formula & space group & theory & remark & mixing enthalpy with respect to C2/m Pd$_2$Au$_8$Ag and C2/m Pd$_2$Pt$_8$Ag [meV/atom] \\
\hline
Pd2PtAu7Ag & Cm & LDA & doubtful: it includes the strain energy of another functional's geometry & 12.87 \\